{"compound": "PtZnC4N4", "space_group": "P42/mcm", "method": "HISS", "lowest optical phonon at the zone centre (negative if imaginary) [cm⁻¹]": 41.88}
{"compound": "pyrargyrite silver thioantimonite", "method": "GW (G₀W₀@r²SCAN)", "calculated band gap [eV]": 1.85, "lab value": "band gap 1.8 eV (pyrargyrite)"}
{"compound": "In1 Li1 O4 Zn2", "space_group": "I4̄2m", "method": "optB88-vdW", "volume [Å³/atom]": 12.8}
{"compound": "calcium indate (CaIn₂O₄)", "space_group": "Cmcm", "method": "DFT (PBEsol)", "volume [Å³/atom]": 12.6}
{"compound": "Co1 Ni3 Si6 V2", "space_group": "Fmm2", "method": "PET-OMat-S (machine-learned potential)", "bulk modulus [GPa]": 158}
{"compound": "Co4 Ge4 Nb3 Ta1", "space_group": "P4̄3m", "method": "DFT (PBEsol)", "bulk modulus [GPa]": 201}
{"compound": "La3Au3SbAs2H3", "space_group": "R3", "method": "DFT-LDA", "volume [Å³/atom]": 18.4}
{"compound": "Cu1 Nb1", "space_group": "Pmmn", "method": "WC", "remark": "doubtful: it includes the strain energy of another functional's geometry", "formation energy [eV/atom]": 0.12}
{"compound": "Be2 Hg1 S4 Zn1", "space_group": "P3m1", "method": "PET-OMat-S+D3(BJ) (machine-learned potential)", "shear modulus (Hill average) [GPa]": 32.83, "Young's modulus (Hill average) [GPa]": 86.23, "elastic constant C11 [GPa]": 114.1, "elastic constant C12 [GPa]": 50.23, "elastic constant C13 [GPa]": 46.98, "elastic constant C33 [GPa]": 190.8}
{"compound": "Br2 I2 La1 O4 Y3", "space_group": "I4mm", "method": "r²SCAN+D3(BJ)", "hole mass (harmonic mean over directions) [m_e]": 0.837, "highest zone-centre vibration of the computed cell [cm⁻¹]": 587.5, "energy of mixing from Y2O2BrI and La2O2BrI in the P4mm structure [meV/atom]": 5.797}
{"compound": "Ge1 Sn3 Zr8", "space_group": "I4mm", "method": "HSE12s", "calculated band gap [eV]": 0.00}
{"compound": "Al2 Ga1 In1 O6", "space_group": "P3̄m1", "method": "HISS", "volume [Å³/atom]": 10.0}
{"compound": "CaZnAl6", "space_group": "P4/mmm", "method": "LAK", "formation energy [eV/atom]": -0.09}
{"compound": "As1 B1 In1 P1", "space_group": "Pmm2", "method": "DFT (PBEsol)", "bulk modulus [GPa]": 90}
{"compound": "Ag1 Hf1 Pd2", "space_group": "I4/mmm", "method": "LDA (VWN)", "density of states within about 0.2 eV of the Fermi level [states/eV per atom]": 0.368, "mean Fermi velocity [10⁵ m/s]": 5.538}
{"compound": "Cd3 Pb1 Te4", "space_group": "Pmm2", "method": "r²SCAN+rVV10", "calculated smallest direct gap [eV]": 1.766}